Computed values

| compound | system | functional | remark | result |
|---|---|---|---|---|
| Ti-doped t-Hf0.5Zr0.5O2 (P42/nmc, 6.25% Ti on cation sites) | on a (001) polar-phase template at 0% epitaxial strain, in its own energetically favored orientation, one Hf15Zr15Ti2O64 quasirandom configuration | r2SCAN+rVV10 | - | average effective coordination number of Ti 4.6; mean bond distance of Ti to its bonded neighbours 1.906 angstrom; average effective coordination number of Hf 6.2; mean bond distance of Hf to its bonded neighbours 2.117 angstrom; average effective coordination number of Zr 6.5; mean bond distance of Zr to its bonded neighbours 2.144 angstrom |
| Ga2O3 (amorphous) | O vacancy (charge +1; the missing O was bonded to 3 Ga; nearest metals Ga at 1.7 Å, Ga at 1.7 Å, Ga at 1.8 Å, Ga at 3.7 Å and Ga at 3.7 Å) | LAK on r2SCAN geometries | not checked against measurements; a learned potential made the glass; this form is never the stable one in HSE06 | root-mean-square width of the entire electron spin resonance spectrum arising from indium, gallium and hydrogen hyperfine interactions 73.4 mT; standard deviation of the full EPR spectrum due to In, Ga and H hyperfine splittings excluding the largest-contributing nucleus 43.8 mT; spin participation ratio (as a fraction of a cell of about 180 atoms) 0.045 |